Crystal; Theory; Remark; Log10 of the reaction probability per collision (100 °C, high-pressure limit); Log10 of the reaction probability per collision (200 °C, high-pressure limit); Log10 of the reaction probability per collision (300 °C, high-pressure limit); Log10 of the reaction probability per collision (400 °C, high-pressure limit)
the gas-phase ligand exchange BBr(CH3)2 + Al(CH3)3 → B(CH3)3 + Al(CH3)2Br; transition-state theory with Eckart tunneling on ωB97M-V//ωB97X-D3(BJ); "not checked against measurements; overstated, as the saddle lies below the reactants"; -3.7; -4.2; -4.4; -4.6
abstraction TaF₅(g) + GeH₃(g) → TaF₄(g) + GeH₃F(g); transition-state theory with Eckart tunneling on ωB97M-V//ωB97X-D3(BJ); "not checked against measurements; strong spin-orbit coupling is left out"; -9.5; -8.3; -7.6; -7.0